First-principles data

According to r²SCAN+rVV10, single Na atom on freestanding pristine monolayer 1T-PtS₂ (where the atom settles on the sheet) has a Bader charge of Na of 0.89 e and a d_min(Na–S) of 2.78 angstrom.

At the HSE06 on r²SCAN geometries level, a Ga atom (neighbours O at 1.78, 1.86 and 1.89 Å; nearest metal In at 2.89 Å; 1.71 Å from the defect) with the most spin in its sphere at an O vacancy (charge +1; the missing O was bonded to 1 In and 2 Ga; nearest metals Ga at 1.7 Å, In at 1.8 Å, Ga at 2.5 Å, Zn at 3.4 Å and In at 3.4 Å) in amorphous InGaZnO4 of low density (5.53 g/cm³) (remark: not checked against measurements; a learned potential made the glass; this method's Ga and In couplings were 30 to 70% too small in two measured radicals; the isotropic part lacks core polarization; this form is never the stable one in HSE06) shows a Fermi contact term of the ⁶⁹Ga nucleus of 1179 MHz, a ⁶⁹Ga hyperfine tensor principal component with the smallest absolute value of 1116 MHz, an intermediate-magnitude principal value of the ⁶⁹Ga hyperfine tensor of 1119 MHz and a largest-magnitude principal value of the ⁶⁹Ga hyperfine tensor of 1301 MHz.

At the r²SCAN+rVV10 level, the band of the N-H stretch of hydrogen-bonded NH3 bonded to Al (the lower in wavenumber of 2 such; 3 modes per cell) on AlN(0001), with NH2 on three in four of the top Al atoms and NH3 on the rest (1.0 nm² cell) (remark: the slab has an unscreened polarization field) shows a ⟨d⟩ of the stretching bonds of 1.045 angstrom, a Cartesian interatomic force constant along the bond of 30.1 eV/Å² and a H···N H-bond distance of 1.89 angstrom.

At the HSE06 on r²SCAN geometries level, an O atom (bonded to 3 In and 1 Zn; 3.91 Å from the defect) at interstitial H (charge -1; as a hydroxyl; nearest metals Zn at 2.5 Å, In at 2.8 Å, In at 2.8 Å, Ga at 3.0 Å and Ga at 3.1 Å) in amorphous In-Ga-Zn oxide (In:Ga:Zn = 4:1:1) (remark: such values missed their lab check; a learned potential made the glass; it may ionize in a larger cell; metals trap two of the electrons, and in HSE06 such forms are almost never as stable as charge +1) shows a ¹⁷O quadrupole coupling constant (C_Q) of -2.17 MHz.

At the r²SCAN+rVV10 level, a freestanding (101)-oriented HfO₂ thin film 8 cation layers thick, cut from the ferroelectric orthorhombic Pca2_1 phase (polar c axis, coverage of 1 HF per 36 Å² on each face) (remark: the same calculation in HSE06 missed its lab check; sensitive to the arrangement of H; the k-mesh can miss a band edge) shows an ionization energy from the bulk VBM at the positive polar surface of 6.60 eV and a bulk-referenced ionization potential of the negatively polarized surface of 9.21 eV.

According to DFT-PBEsol, a substitutional W dopant in α-titanium (P6₃/mmc, #194) (remark: this method missed its lab check) has an Ω_rel of -1.8 Å3, a slope of the defect formation energy versus biaxial strain in the (001) plane (tensile positive) of 22 meV/%, a minimum ∂E_form/∂ε over orientations, uniaxial tension along [100] with lateral relaxation of -37 meV/% and a strain sensitivity of the defect formation energy under [100] uniaxial tensile stress, signed maximum over orientations of 28 meV/%.

At the rev-vdW-DF2//r²SCAN+rVV10 level, the reaction [C4H10O3P]H* + MoCl5 → [C4H10O3P]MoCl4* + HCl at a full inhibitor layer of butylphosphonic acid (bound by BuPO3H2 + OH* → PC4H10O3* + H2O; 4.5 per nm²), less one molecule per cell, on hydroxylated m-ZrO₂(1̄11) slab carrying 4.5 bridging OH per nm² (slab cell with a surface area of 1.33 nm²) (remark: not checked against measurements; a chelated product may be lower; the reference layer relaxed to a lower form; the separated products may be too high) shows a ΔE_rxn (separated reactants → separated products) of 0.05 eV.

At the HSE06 on r²SCAN geometries level, an In atom (neighbours O at 2.05, 2.13, 2.22 and 2.30 Å; H at 1.89 Å; nearest metal Ga at 2.95 Å; 1.89 Å from the defect) at an O vacancy holding one H (charge +1; as H on metal; the missing O was bonded to 2 In and 1 Zn; nearest metals In at 2.1 Å, In at 2.1 Å, Zn at 2.2 Å, In at 3.2 Å and Zn at 3.2 Å) in a-In–Ga–Zn–O with cation ratio In:Ga:Zn = 5:1:3 (remark: such values missed their lab check, which had only other elements; a learned potential made the glass; the sign means little, as η is near 1) shows a ¹¹⁵In quadrupolar coupling constant C_Q of 242 MHz and an EFG asymmetry parameter η of 1.

At the scalar-relativistic CCSD(T) level, an isolated pair of neutral Br and Pd atoms (lowest electronic state found, relative to the separate atoms) (remark: not checked against measurements; less sure, as one determinant describes the pair poorly) shows an interaction potential at an internuclear distance of 0.5 Å of 2362.5 eV.

According to PBEsol (partly with r²SCAN force constants) + T-matrix and Boltzmann transport, Al on Zn's site in wurtzite ZnO (P63mc) (charge +1, no free-carrier scattering, 1e20 defects/cm³) (remark: the same calculation in r2SCAN missed its lab check on dopants that give free carriers; the defect's scattering is probably a little low) has a mean phonon-defect scattering rate τ⁻¹ at 1.5 THz from the force-constant perturbation VK alone of 0.90 ns⁻¹, a mean phonon-defect scattering rate τ⁻¹ at 2 THz from the force-constant perturbation VK alone of 2.5 ns⁻¹, a mean phonon-defect scattering rate τ⁻¹ at 3 THz from the force-constant perturbation VK alone of 17 ns⁻¹ and a mean phonon-defect scattering rate τ⁻¹ at 4 THz from the force-constant perturbation VK alone of 30 ns⁻¹.

At the r²SCAN + transition-state theory with r²SCAN vibrations level, the silicon vacancy defect on the (100)-oriented surface of MnP-type PdSi terminated by Si atoms (non-reconstructed surface) (remark: this method missed its lab check on pure metals' adatoms; another, rearranged cut of this plane is lower; this ideal face wouldn't be stable in equilibrium) shows a log₁₀(D∥ / cm² s⁻¹) of the defect at 300 °C, parallel to [010] of -8.2.

At the scalar-relativistic CCSD(T) level, the isolated neutral He–Li diatomic system (pair energy minus the sum of the isolated-atom energies, lowest state found) (remark: not checked against measurements) shows an interaction potential at an internuclear distance of 0.25 Å of 137.8 eV, an interaction potential at an internuclear distance of 0.3 Å of 102.2 eV, an interaction potential at an internuclear distance of 0.35 Å of 77.94 eV, an interaction potential at an internuclear distance of 0.4 Å of 60.39 eV, an interaction potential at an internuclear distance of 0.45 Å of 47.13 eV and an interaction potential at an internuclear distance of 0.5 Å of 36.90 eV.

At the ωB97M-V//ωB97X-D3(BJ) level, the gas-phase dissociation ZrCl2(NEtMe) → ZrCl2 + NEtMe (remark: not checked against measurements) shows a BDE at 0 K of 4.07 eV.

At the HISS + transition-state theory with a kT/h prefactor level, a near-interface Si dangling bond with three Si back-bonds at SiO₂/Si(001) (0.7 Å into the Si from interface 2, total charge +1, reaction: Si-H + H on an anion → bare Si + H2) (remark: one path at one site in one model; an end point may not be fully relaxed; the same calculation in HSE06 missed its lab check) shows a zero-point-corrected log10 of the reverse reaction rate in s⁻¹ at 125 °C of 8.3 and a zero-point-corrected log10 of the reverse reaction rate in s⁻¹ at 400 °C of 10.4.

According to PBE0-D3(BJ)//ωB97X-D3(BJ), the gas-phase dissociative electron attachment e⁻ + MoF5(NHtBu) → MoF5 + NHtBu⁻ (remark: not checked against measurements) has a 0 K thermochemical threshold energy of 1.49 eV.

At the ωB97X-D3(BJ) level, gaseous HfCl2(NMe2)2⁻ (doublet, anion of: dichlorobis(dimethylamido)hafnium) shows a zero point energy (ZPE) of 4.454 eV.

According to transition-state theory on rev-vdW-DF2//r²SCAN+rVV10, MoO2Cl2 adsorbed on a full inhibitor layer of 1,2,4-triazole (bound by triazole → C2H2N3* + ½ H2; 5.6 per nm²), less one molecule per cell, on bare TiN(100) (1.78 nm² cell, gas at 10 Pa) (remark: not checked against measurements; with estimated vibrations) has a lg θeq for molecular adsorption at 400 °C, with no reactions considered of -5.5.

At the harmonic transition-state theory on r²SCAN+rVV10//rev-vdW-DF2 level, the reaction HI* + F* → HF* + I* on Rh(111) (remark: the same calculation in rev-vdW-DF2 missed its lab check on barriers; no saddle, as the path falls straight to the products; the slab's lower magnetic state isn't used) shows a log₁₀(k_−1/s⁻¹), reverse step, per site with θ = 1 for each reacting adsorbate, T = 300 °C of -2.6.

At the B2GP-PLYP-D3(BJ)//ωB97X-D3(BJ) level, the SbF₂ + Cl channel of gas-phase SbF₂Cl dissociation (remark: not checked against measurements) shows a BDE at 0 K of 3.57 eV.

According to hybrid DFT (HSE06), Pd on Si's site in diamond cubic Si (Fd-3m) (charge -1, spin 1/2, about C1 symmetry, nucleus: Si with 4 Si at 2.35 to 2.36 Å, 6.0 Å from the atom with the most spin) (remark: not the lowest state that a search found; the ground state is unsure; the isotropic part lacks core polarization) has a weakest principal silicon-29 hyperfine coupling of -25.4 MHz, a ²⁹Si hyperfine parameter A2 (principal values ordered by magnitude) of -26.1 MHz and a largest-magnitude principal component of A(²⁹Si) of -37.5 MHz.

At the BEEF-vdW on rev-vdW-DF2 geometries level, an ordered monolayer of the carboxylic acid C12H24O3 (R-COOH → RCOO* + H*, R = 11-hydroxyundecyl, H* on a surface anion) on adsorbate-free α-Al₂O₃(0001) (coverage 3.41 molecules nm⁻², 2 per surface cell) (remark: not checked against measurements) shows a SAM formation energy per molecule vs the unfunctionalized surface and gas-phase precursor (negative if exothermic) of -2.97 eV.

At the HSE06 on r²SCAN geometries level, an O atom (bonded to 2 In, 1 Ga and 1 Zn; 2.94 Å from the defect) at an O vacancy (charge 0; the missing O was bonded to 1 Ga and 3 Zn; nearest metals Zn at 1.5 Å, Zn at 1.6 Å, Zn at 1.6 Å, Ga at 2.7 Å and In at 3.5 Å) in a-In–Ga–Zn–O with cation ratio In:Ga:Zn = 1:2:1 (remark: such values missed their lab check; a learned potential made the glass) shows a ¹⁷O quadrupole coupling constant (C_Q) of -2.97 MHz.

At the rev-vdW-DF2 level, SiH3Br adsorbed on Si-terminated TiSi(210) (axes b < c < a) (remark: this method missed its lab check) shows a chemisorption or physisorption energy (negative if bound) of -1.61 eV and a formation energy w.r.t. SiH₄(g) + HBr(g) + H₂(g) of -2.34 eV.

According to DFT (r2SCAN), copper disulfide (Pnnm, #58) (remark: not checked against measurements) has a Cu s contribution to the projected density of states at the Fermi level of 1 %, a Cu p-orbital share of the PDOS at EF of 2 %, a percentage Cu d character of the projected density of states at the Fermi level of 32 %, a S s contribution to the projected density of states at the Fermi level of 1 %, a S p-orbital share of the PDOS at EF of 63 % and a percentage S d character of the projected density of states at the Fermi level of 1 %.

At the RPBE + Boltzmann transport level, D022 VNi₃ (I4/mmm, #139) (remark: the same calculation in r2SCAN missed its lab check) shows a ρph along the a axis at 673 K of 39.8 micro-ohm cm, a phonon-limited electrical resistivity along c at 673 K of 40.2 micro-ohm cm and an orientationally averaged phonon-limited resistivity at 673 K of 39.9 micro-ohm cm.

According to ωB97M-V/SMD//B3LYP-D4, water-induced Si–Si bond scission in the Si(OH)₃-SiH₃ cluster model of silicon in aqueous solution (associative pathway in pure water, 3 extra explicit H2O) (remark: this method missed its lab check) has a ΔE_elec of the product complex vs. separated reactants of -146.1 kJ mol⁻¹.

According to rev-vdW-DF2, the band of the symmetric N-H stretch of NH2 bonded to two Mo (one mode per cell) at the reacting site after the step NH3 → NH2* + H* (NH3 dissociates at a bond to H) on pristine Mo(110) slab (A_cell = 1.1 nm²) (remark: not checked against measurements; the product may have lower forms) has an IR band intensity per simulation cell (electric field along the surface normal) of 1.0 km/mol.

At the DFT-PBEsol level, the band of the umbrella of CH3 bonded to C (one mode per cell) at the reacting site after the step N-H* + Si(nPr)Cl3 → N-Si(nPr)Cl2* + HCl on β-Si₃N₄(0001) with NH₂ and NH coverages of 6.0 and 6.0 nm⁻² (A_cell = 1.5 nm²) (remark: not checked against measurements; the product may have lower forms) shows an IR band intensity per simulation cell (electric field along the surface normal) of 2.9 km/mol.

At the scalar-relativistic r²SCAN level, an isolated pair of neutral Ag and Cd atoms (lowest electronic state found, the interaction energy over the bare nuclei's repulsion) (remark: not checked against measurements) shows a screening function at an interatomic distance of 1.4 Å of 0.00203, a screening function at an interatomic distance of 1.5 Å of 0.00140, a screening function at an interatomic distance of 1.6 Å of 0.000950, a screening function at an interatomic distance of 1.8 Å of 0.000412, a screening function at an interatomic distance of 2 Å of 0.000150 and a screening function at an interatomic distance of 2.2 Å of 2.62e-05.

According to scalar-relativistic r²SCAN, the isolated neutral B–Sb diatomic system (different orbitals for different spins, lowest state found) has an excess of α over β electrons at an interatomic distance of 1 Å of 0.00, an excess of α over β electrons at an interatomic distance of 1.1 Å of 0.00, an excess of α over β electrons at an interatomic distance of 1.2 Å of 0.00, an excess of α over β electrons at an interatomic distance of 1.3 Å of 0.00, an excess of α over β electrons at an interatomic distance of 1.4 Å of 0.00 and an excess of α over β electrons at an interatomic distance of 1.5 Å of 0.00.

According to rev-vdW-DF2, the reaction Ru(cymene)(chd)(g) + 7 HCOOH(g) → Ru(s) + 14 CO(g) + 9 CH4(g) (chd: 1,3-cyclohexadiene, cymene: p-cymene) (remark: this method missed its lab check, putting depositions too far uphill) has an electronic energy change of the reaction, ΔE of 8.87 eV, a Gibbs free energy change at 200 °C for gaseous reactants and products each at 1 bar of -3.47 eV, a Gibbs free energy change at 300 °C for gaseous reactants and products each at 1 bar of -5.74 eV and a Gibbs free energy change at 400 °C for gaseous reactants and products each at 1 bar of -7.99 eV.

At the r²SCAN on HSE06 geometries level, interstitial N in C (Fd-3m) (charge 0, spin 1/2, about C2v symmetry, nucleus: C with 1 N at 1.27 Å and 2 C at 1.42 Å, with the most spin) (remark: in a test radical the isotropic part was over 25% off the all-electron value) shows an isotropic ¹³C hyperfine coupling constant of 141 MHz and an axial component b of the carbon-13 hyperfine tensor (A∥ = a + 2b) of 86.0 MHz.